DFT results

At the harmonic transition-state theory on rev-vdW-DF2 level, Ni(PF₃)₃* decomposition to Ni(PF₃)₂* + PF₃* on an Ni-terminated δ-Ni₂Si(100) slab with axes labelled so that b < a < c (remark: this method missed its lab check on barriers; a reactant or product has no intact minimum) shows a log10 of the site-normalized backward rate constant in s⁻¹ at unit coverages, 300 °C of 6.8.